Computed values

At the r²SCAN level, monoclinic Zn11ScSi [C2/m] shows a shortest Zn–Zn bond length of 2.52 Å, a distance between the nearest zinc and silicon atoms of 2.54 Å and a distance between the nearest scandium and zinc atoms of 3.05 Å.